compound & case & theory & remark & result \\
\hline
hydroxylated rutile-phase SnO2(110) bearing 4.7 terminal and 4.7 bridging OH groups per nm² & reaction OH* + NH3 → NH2* + H2O (surface group's replacement), 1.29 nm² cell & rev-vdW-DF2//r2SCAN+rVV10 & not checked against measurements; other bonds change too; sensitive to the slab's thickness & reaction energy (from the separated reactants to the separated products) -0.05 eV; desorption energy of the gaseous product 0.11 eV \\
Br-passivated Si(001)-(2×1) & neutral Al atom on Si's site, 2.36 nm² cell & r2SCAN+rVV10 & - & mean length of the Al atom's bonds to the host (in the top atomic layer) 2.51 Å; mean length of the Al atom's bonds to the host (in the second atomic layer) 2.45 Å; mean length of the Al atom's bonds to the host (in the third atomic layer (between the dimer rows)) 2.44 Å; mean length of the Al atom's bonds to the host (in the third atomic layer (under a dimer row)) 2.43 Å; mean length of the Al atom's bonds to the host (in the fourth atomic layer (between the dimer rows)) 2.44 Å; mean length of the Al atom's bonds to the host (in the fourth atomic layer (under a dimer row)) 2.41 Å \\
aluminum (110) (clean starting surface, added oxygen coverage 4.4 nm⁻²) & recoil ejection of O from the surface, kick along the outward normal to the O atom, which has 2 O-Al bonds to the surface and is outermost, 0.90 nm² cell at 0 K, one trajectory after a recoil of 10.63 eV & r2SCAN molecular dynamics & - & force pulling the O back (at 62.41 fs) 0.65 eV/Å; force pulling the O back (at 79.08 fs) 0.45 eV/Å; force pulling the O back (at 100.08 fs) 0.30 eV/Å \\
second transition state in the aqueous oxidation of the Si-H bond of SiH(SiH3)2-H (a cluster model of silicon) by H2O2 & 4 further explicit waters, etchant at 1 mol/L, multistep oxidation; at this point: H-O forms, Si-H breaks and O-O breaks & B3LYP-D4/C-PCM & - & Si-H distance (bond to the leaving group) 1.553 Å; magnitude of the imaginary frequency 565 cm-1 \\